Calculated properties

With G0W0@ωB97X-D3(BJ)//ωB97X-D3(BJ), we obtain for gaseous TiF(OH)2 (name: fluorodihydroxotitanium) (remark: not checked against measurements) a binding energy of occupied level 7, counted from the highest, with levels of like energy grouped of 17.5 eV, a binding energy of occupied level 8, counted from the highest, with levels of like energy grouped of 30.5 eV and a binding energy of occupied level 9, counted from the highest, with levels of like energy grouped of 34.9 eV.

Calculations on a Pt substitutional on Ge (Pt_Ge) in quartz-type germania with r2SCAN with HSE06 band edges (remark: the carriers may be the host's own; a charge may not be stable) yield a most positive stable charge of 3 e.

Calculations on the gas-phase dissociative electron attachment e⁻ + SeMe(NEt2) → Se(NEt2)⁻ + CH3 with B2GP-PLYP-D3(BJ)//ωB97X-D3(BJ) (remark: not checked against measurements) yield a reaction threshold energy from thermochemistry at 0 K of 0.67 eV.

With ωB97M-V/SMD//B3LYP-D4 with no outer waters, we obtain for [Ce(C5H7O2)2(H2O)4]+ in water (square antiprismatic, doublet, ligand bound by 4 carbonyl O; ligand, in any protonation state: acetylacetonate) a lowest Wiberg bond order from Ce to the ligand's carbonyl O of 0.42, a highest Wiberg bond order from Ce to the ligand's carbonyl O of 0.45, a lowest Ce–H2O bond order (Wiberg) of 0.25 and a maximum Ce–OH₂ Wiberg bond index of 0.26.

With r²SCAN, we obtain for O interstitial at a perfect basal screw dislocation in aluminum nitride (AlN) (P6_3mc) (Burgers vector 1/3⟨11-20⟩, line along ⟨11-20⟩, core structure: shuffle set, in the middle of a six-membered ring, one defect per 12.4 Å of line) an O nearest-neighbour distance at the dislocation core (q = 0) of 1.79 angstrom, a q_Löwdin(O) at the dislocation core, defect charge q = 0 of -0.80 e, a distance r from the core center, most stable site, charge state 0 of 1.7 angstrom and an excess Voronoi volume of its most stable site in the clean dislocation core, for charge state 0 of 1.9 %.

Calculations on an N atom (bonded to 2 H and C, and to Zr of the surface; donating an H bond to O) of intact adsorbed (3-aminopropyl)triethoxysilane on hydroxylated monoclinic ZrO2 (-111) facet with 4.5 μ-OH groups per nm² (surface coverage 0.75 nm⁻²) with HSE06 ΔSCF on r2SCAN+rVV10 geometries (remark: not checked against measurements; a bond of the surface opens) yield a core-level N 1s binding-energy shift (relative to N bonded to 2 H and C in gaseous APTES) of -0.45 eV.

Calculations on a Ni substitutional on Al (Ni_Al) in InAl3P4 (P-43m) (chemically ordered alloy, growth conditions giving the lowest formation energy, Δμ(Ni) = -0.66 eV, Δμ(Al) = -1.19 eV with respect to elemental Ni and Al) with r2SCAN with HSE06 band edges (remark: an unsure finite-size correction; not checked against measurements) yield a formation energy at the VBM for charge state -3 of 7.86 eV.

Calculations on an O atom (bonded to 1 Si at 1.59 Å and 1 Sb at 1.92 Å with an angle of 170°; bonded to the added Sb; 3.8 Å into the amorphous SiO2 from the interface) at a Si dangling bond (backed by three O) with Sb in place of the Si (charge 0; 3.0 Å into the amorphous SiO2 from the interface) in a stack of SiO2/Si(001) interface with r2SCAN ΔSCF on HSE06 geometries (remark: atoms' shifts narrowly missed their lab check; one small model of the interface) yield a ΔEB(O 1s) referenced to the average line position inside the a-SiO2 layer without the defect of -1.08 eV.

With DD-RSH-CAM, we obtain for an Au substitutional on La (Au_La) in A-lanthana (remark: a further charge may be stable; the carriers may be the host's own; a charge may not be stable) a most positive stable charge of 4 e.

With HSE, we obtain for C on Si's site next to interstitial F in diamond cubic Si (Fd-3m) (net spin 1 μB at charge 0 and 0 μB at charge -1, in a metastable form at charge -1) (remark: one charge is never the lowest (negative U); one charge would lose its carrier to a band; such values missed their lab check) an E_rel (q = 0, from the q = -1 geometry) of 0.24 eV, a mean number of phonons emitted (Huang–Rhys factor) on relaxing in charge state 0 from the charge -1 geometry of 11, a 1D effective phonon energy ħΩ, charge 0, 0/-1 CCD of 23 meV, a 1D effective phonon energy ħΩ, charge -1, 0/-1 CCD of 25 meV and a full width at half maximum of the emission band at 0 K for hole capture at charge -1 of 0.18 eV.

With r2SCAN ΔSCF on r2SCAN+rVV10 geometries, we obtain for an O atom (in O2S; bonded to S, and to Si of the surface) of reacted SO2 (turned into CH3O2S (with CH3 from the slab, on Si)) on (101) surface of α-cristobalite SiO2 bearing 2.4 trimethylsiloxy and 2.4 OH groups per square nanometer (surface coverage 0.61 nm⁻²) (remark: its lab check passed, but had no case like this; one of several forms of this termination; other products may be lower) an O 1s binding energy (referenced to the vacuum level of the adsorbate-free surface, calibrated to one measured line) of 537.03 eV, an O 1s CLS relative to the substrate component of -0.24 eV, an initial-state term of ΔEB(O 1s) relative to the substrate line of 0.18 eV and a core-hole screening contribution to the O 1s BE shift relative to the substrate signal of -0.42 eV.

With harmonic transition-state theory on RPBE//rev-vdW-DF2, we obtain for the reaction Ru(acac)2(CO)2* → Ru(acac)(CO)2* + acac* on Al/Ru-terminated RuAl(110) (acac: acetylacetonate) (remark: DFT didn't follow the whole path) a log10 of the reverse rate constant in s⁻¹ at 300 °C, per site at unit coverages of -4.4 and a reactive sticking coefficient at 300 °C (log10) of -15.3.